rev-vdW-DF2 predicts that the band of the symmetric C-H stretch of CH3 bonded to two Al (one mode per cell) at the reacting site after the step O-SiMe3* + Al2Me6 → O-Al2Me5* + SiMe4 (earlier: SiMe3(NMe2) binds at O-H and loses NMe2 as HNMe2) on hydroxylated α-cristobalite SiO2(101) (single silanols, 4.9 OH/nm²) (lateral cell size 1.6 nm²) (remark: not checked against measurements; the product may have lower forms) has an infrared intensity (per cell, field normal to the surface) of 1.6 km/mol.